Simulation summary

Compound	System	Functional	Remark	Minimum P-Ir distance [Å]	net atomic charge of the P solute from Bader analysis [e]	GB expansion along the plane normal, referenced to the clean GB [Å]
P at the Σ5 (001) twist grain boundary in fcc Ir	substituting for Ir, 2.71 solute atoms per nm²	DFT-r2SCAN	the solute changed the boundary's structure	2.22	0.31	-0.04